DFT results

WC-type ZrSe / RPA@r²SCAN (remark: doubtful: it includes the strain energy of another functional's geometry) / formation energy from the elements -1.56 eV/atom
MgTiO3 (C2/m) / PET-MAD-S 1.6 (machine-learned potential) / lowest zone-center optical phonon frequency (negative if imaginary) 116.8 cm^-1 / isotropic average of the lattice thermal conductivity tensor at 300 K 10.49 W/mK / direction-averaged lattice contribution to the thermal conductivity at 300 K with every element isotopically pure 10.61 W/mK [experimental value: MgTiO3 (R-3): thermal conductivity 7.53 W/(m K) (commercial dielectric ceramic grade)]